Simulation summary

We ran PBEsol on the (100) surface of Cd5Se3Te2 in I-4m2 (6.6 Å film) and found that its surface energy is 0.3 J/m2.